DFT results

Hf1 O4 Sn1 [#65], at 8 GPa | HSE06@PBE | calculated band-gap energy 4.49 eV
Cl4 Sn1 [#13] | SevenNet-l3i5+D3(BJ) (machine-learned potential) | enthalpy of formation -1.05 eV atom⁻¹
Ag2 Ga1 Li1 [#225] | PET-MAD-S 1.6 (machine-learned potential) | G_H 28.31 GPa | Hill Young's modulus E_H 75.33 GPa | elastic stiffness c11 87.44 GPa | elastic stiffness c12 67.36 GPa | elastic stiffness c44 54.86 GPa | ν_H 0.331
Cd1 O2 Sn1 [#99] | rev-vdW-DF2 | unit-cell edge length a 4.006 angstrom | unit-cell parameter c 14.06 angstrom | crystallographic density D_x 5.809 g/cm3 | ⟨d_NN⟩ 2.227 angstrom | distance from cadmium to the closest atom in its first coordination shell 2.165 angstrom | maximum distance from Cd to its first-shell neighbors 2.256 angstrom